DFT results

Al1 Hg2 Sr2 Zn1 (P6̄m2, no. 187) was studied in PBEsol, where its volume equals 26.4 Å³ per atom.